wurtzite GaN, Rh interstitial, charge +2, spin 1/2, about Cs symmetry, nucleus: Ga with 4 N at 1.82 to 2.11 Å and 1 Rh at 2.30 Å, 2.3 Å from the atom with the most spin, mean of 2 alike by DFT-HSE06 (remark: the isotropic part lacks core polarization) → Fermi contact term for ⁶⁹Ga -44.4 MHz, ⁶⁹Ga anisotropic hyperfine parameter b (A∥ = a + 2b) 2.63 MHz
α-cristobalite SiO2(101) slab with 4.9 single Si–OH groups per square nanometer of surface, reaction Zn-O-H* + ZrCl4 → Zn-O-ZrCl3* + HCl (next cycle's ligand exchange; following O-H* + ZnMe2 → O-ZnMe* + CH4 and then O-ZnMe* + H2O → O-Zn(OH)* + CH4; the grafted Zn is bonded to one O and one OH of the surface), 1.63 nm² cell by r²SCAN+rVV10 (remark: this method missed its lab check on barriers) → activation energy from the adsorbed state 1.23 eV, ΔE‡ relative to separated reactants -0.67 eV, back-reaction barrier from the surface-bound products 0.24 eV, overall energy barrier including desorption (largest rise from any state to a subsequent one) 1.47 eV
amorphous SiBCN with 8% H (modelled as Si28B24N54C8H10), reaction B-C + CH3OH → B-OCH3 + H-C of one molecule with one B-C bond, at one 1.6 Å bond picked as typical, with the attacked B bonded to 2 N and 1 C, and the leaving C to 2 B and 2 Si at angles of 92°, 118° and 121° to the bond by r²SCAN+rVV10 (remark: the glass is a bond-switching model; this glass's gap and easiest reactions may be those of defects) → transition-state ΔZPE with respect to the free molecule and the bare glass -0.01 eV, ZPVE contribution to the reaction energy ΔE_r (w.r.t. the gas-phase reactant and guest-free glass) 0.16 eV
borophosphosilicate glass (Si28B6P4O75, B:P:Si = 3:2:14), reaction B-O + HBr → B-Br + H-O of one molecule with one B-O bond, at one 1.35 Å bond picked as typical, with the attacked B bonded to 3 O, and the leaving O to 1 B and 1 Si at an angle of 142° to the bond by PBE0-D3(BJ) on r²SCAN+rVV10 geometries (remark: barely checked against measurements; the glass is a bond-switching model; probably about 0.2 eV too low, to judge by coupled cluster on molecules; the highest of 2 saddles) → barrier height ΔE‡ relative to the infinitely separated molecule and glass 1.63 eV, activation energy E_a from the lowest-energy pre-reaction state at the bond 1.69 eV
OH adsorbate on an InP(100)-(2×2) slab ending in P dimers that each hold one H atom, coverage 0.72 per nm², intact by ωB97M-V//r²SCAN+rVV10 (remark: not checked against measurements; a bond of the surface opens) → adsorption energy (negative if bound) -2.32 eV
gas-phase reaction ZrCpF3 → ZrCpF2 + F by a collision-limit estimate on r²SCAN-D4//PBE0-D3(BJ) (remark: not checked against measurements) → maximum possible log10 k∞ at 200 °C, k∞ in s⁻¹ -52.0, maximum possible log10 k∞ at 300 °C, k∞ in s⁻¹ -40.0, maximum possible log10 k∞ at 400 °C, k∞ in s⁻¹ -31.6
reaction Al(dmap)Cl* → Al(dmap)* + Cl* on Al/Cu-terminated η2-CuAl(001) (axes b < c < a), dmap: 1-dimethylamino-2-propoxide by harmonic transition-state theory on optB88-vdW//rev-vdW-DF2 (remark: the same calculation in rev-vdW-DF2 missed its lab check on barriers; the saddle has no imaginary mode on a rigid slab) → 200 °C forward rate constant, log10(k/s⁻¹) 7.7, 300 °C forward rate constant, log10(k/s⁻¹) 8.5, 400 °C forward rate constant, log10(k/s⁻¹) 9.1, log10(k_rev/s⁻¹) at 300 °C, per site at unit coverages 9.6
Si-Si cleavage by OH⁻(aq) in SiGe modeled as the Si(OH)3-Si(SiH3)2GeH3 cluster, 3 further explicit waters, etchant at 1 mol/L, associative path by ωB97M-V/SMD//B3LYP-D4 (remark: this method missed its lab check) → Gibbs free energy of the reactant complex relative to the separated reactants at 25 °C -21.9 kJ mol⁻¹, Gibbs free energy of the first transition state (Si-O bond formation and H transfer) relative to the separated reactants at 25 °C 32.8 kJ mol⁻¹, Gibbs free energy of the first intermediate (adduct) relative to the separated reactants at 25 °C 3.5 kJ mol⁻¹, Gibbs free energy of the second intermediate (bond cleaved, new group on the central atom) relative to the separated reactants at 25 °C -62.2 kJ mol⁻¹, free energy of the third activated complex (H transfer) relative to the sum of the individual reactant free energies at 25 °C -36.9 kJ mol⁻¹, free energy of the product complex with respect to the isolated reactants at 25 °C -107.8 kJ mol⁻¹
bare monoclinic HfO2 (-111) slab, band of the skeletal bend at N bonded to two C and Hf (mixed with the skeletal bend at Hf bonded to N and six O; the lower in wavenumber of 2 such; one mode per cell) at the reacting site after the step SiMe2(NMe2)2 → SiMe2(NMe2)* + NMe2*, 1.3 nm² cell by rev-vdW-DF2 (remark: not checked against measurements; the product may have lower forms; less sure, as it couples to atoms that were held) → IR band intensity per simulation cell (electric field along the surface normal) 7.5 km/mol
Ruddlesden-Popper Ca4Ti3O10, (001) film at 0% biaxial strain, space group P21/c, the ideal Ruddlesden-Popper cell's axes a ≤ b, single domain at 0 K and fixed strain by DFT-PBEsol (remark: the same calculation in r2SCAN+rVV10 missed its lab check; the Ruddlesden-Popper cell can't hold tilts that may lower it) → average total (electronic + ionic) dielectric constant 183, static relative permittivity along the film normal 35.3, static dielectric tensor component ε_aa 257, static permittivity in the b direction 257, static permittivity parallel to the c axis 35.2
cubic Zn4SeS3 in P-43m, Ar interstitial, an ordered alloy, in the growth that favours it most, with chemical potentials relative to the elements of 0 eV for Ar by r²SCAN with HSE06 band edges (remark: a lower state may be missing; not checked against measurements) → defect formation energy at the valence band maximum (q = +2) 2.58 eV, defect formation energy at the valence band maximum (q = +1) 3.69 eV, defect formation energy at the valence band maximum (q = 0) 4.57 eV, defect formation energy at the valence band maximum (q = -1) 7.83 eV, defect formation energy at the valence band maximum (q = -2) 11.01 eV, formation energy for E_F in the middle of the band gap 4.57 eV
aqueous-phase hydrolysis of the In-O linkage by water in the In(OH)F(H2O)-OIn(OH)2(H2O) cluster representing In2O3, 3 further explicit waters, in pure water, hydrolysis by r²SCAN-D4/SMD//B3LYP-D4 (remark: this method missed its lab check; the metal has fewer neighbors than in many solids, so may react far more easily than its film; the metal may hold too few waters; ωB97M-V's barriers on metals are below measured ones; forms with a further bridge, which can be much lower, were left out) → largest free energy barrier at 25 °C measured from the reactants or any preceding minimum 33.1 kJ mol⁻¹, log10(k_Eyring/s⁻¹) per bond at 25 °C in pure water 7.0
bare Mo(110), ordered monolayer of the phosphonic acid C6H2F5O3P (R-PO(OH)2 → RPO3H* + ½ H2, R = pentafluorophenyl), 4.09 molecules per nm², 2 per cell by rev-vdW-DF2 (remark: this kind of calculation missed its lab check; such tilts were far too large) → mean tilt angle θ of the tails relative to the surface normal 5 °
gas-phase protolysis TiCpCl3 + HI → TiCpCl2I + HCl by ωB97X-D3(BJ) → length of the newly formed Ti–I bond in the first product 2.56 Å, MBO(Ti–I) for the new bond in the first product 1.18, q_Ti (Hirshfeld, product 1) 0.30 e, H-Cl bond length in the second product (bond formed by the reaction) 1.28 Å, Mayer bond order of the new H-Cl bond in the second product 0.99
gas-phase ligand exchange W((CH3)3CN)2(N(CH3)2)2 + BH3 → WH((CH3)3CN)2(N(CH3)2) + BH2N(CH3)2 by transition-state theory with Eckart tunneling on ωB97M-V//ωB97X-D3(BJ) (remark: not checked against measurements; in ωB97M-V at 300 °C it's limited by collisions, so only an upper bound; overstated, as the saddle lies below the reactants) → log10 of the ratio of reaction rate to collision rate at 100 °C in the high-pressure limit 0.0, log10 of the ratio of reaction rate to collision rate at 200 °C in the high-pressure limit 0.0, log10 of the ratio of reaction rate to collision rate at 300 °C in the high-pressure limit 0.0, log10 of the ratio of reaction rate to collision rate at 400 °C in the high-pressure limit 0.0
interstitial Cr in a-SiN:H with 20 at.% H, charge 0, mean over cells' lowest sites by HSE06 on r²SCAN geometries (remark: not checked against measurements; the glass is a bond-switching model; the guest binds to a flaw of the glass in some cells) → solution energy relative to a free chromium atom -2.38 eV
hexagonal La2O3 in P-3m1, Sc on La's site, charge 0 by DFT-r2SCAN → mean Bader charge per atom for 4 O atoms lying 2.0 Å from the defect center -1.37 e, mean Bader charge per atom for 3 O atoms lying 3.2 Å from the defect center -1.43 e, mean Bader charge per atom for 3 La atoms lying 3.5 Å from the defect center 2.09 e, mean Bader charge per atom for 5 La atoms lying 3.9 Å from the defect center 2.10 e
amorphous TiO2, one N2 molecule, at one cell's bottleneck, in a ring of 7 Ti and 7 O atoms, centred 0.75 Å from the nearest atom of the undisturbed glass, closest contact N to O 2.07 Å by rev-vdW-DF2 on r²SCAN+rVV10 geometries (remark: not checked against measurements; a learned potential made the glass; bonds of the glass change; a lower path may be missing) → E_TS − E_gas for permeation (TS: highest point of the easiest path through the glass, gas: free-gas reference state) 4.11 eV, percolation barrier for diffusion through the glass, measured from the deepest site 2.80 eV
MnCl2(10-14), reaction Mn(NMe3)* + 2 Cl* → Mn vacancy + MnCl2(NMe3)(g) at a top Mn atom (originally bonded to 5 Cl), 1.58 nm² cell by r²SCAN+rVV10 (remark: not checked against measurements) → energy change on desorption of the etch product 2.75 eV
interstitially incorporated Ni in amorphous Y2O3, charge +1, Fermi level at mid-gap, mean over cells' lowest sites by DFT-r2SCAN (remark: not checked against measurements; a learned potential made the glass; the glass settled further in some cells) → incorporation energy with respect to bulk Ni 0.92 eV, solution energy relative to a free nickel atom -3.67 eV
bimolecular gas-phase addition step HF + RuOF4 → Ru(OH)F5 by ωB97X-D3(BJ) → q(Ru) (Hirshfeld, reactant 1) 1.00 e, R_H–F (reacting bond in reactant 2) 0.93 Å, Mayer's bond order for the reacting hydrogen-fluorine bond in the second-listed reactant 0.97
isolated Ga atom on substrate-free 1H-WSe2 single layer with a through-thickness Se divacancy, one Se atom missing from each face at the same lateral site by RPBE on r²SCAN+rVV10 geometries (remark: the same calculation in r2SCAN+rVV10 missed its lab check) → ΔE_min (ref. adatom on pristine sheet) -1.04 eV, relative energy of the pass-through transition state (zero: adatom on pristine sheet) 1.64 eV
reactant complex of the gas-phase protolysis TaH3Cp2 + HI → TaH3CpI + CpH, singlet by ωB97M-V//ωB97X-D3(BJ) (remark: not checked against measurements) → enthalpy at 298 K with respect to the infinitely separated reactants -23.2 kJ mol⁻¹
diamond cubic Si, substitutional Au dopant complexed with the vanadium interstitial, charge +1, spin 1/2, about C2v symmetry, nucleus: Si with 3 Si at 2.33 to 2.36 Å and 1 Au at 2.40 Å, 4.65 Å from the atom with the most spin, mean of 2 alike by DD-PBE0 on HSE06 geometries (remark: the ground state is unsure; may be spin-contaminated; rough, as it's sensitive to the k-mesh; the isotropic part lacks core polarization) → ²⁹Si Fermi contact term 65.5 MHz, silicon-29 dipolar hyperfine coupling constant (A∥ − A_iso)/2 18.9 MHz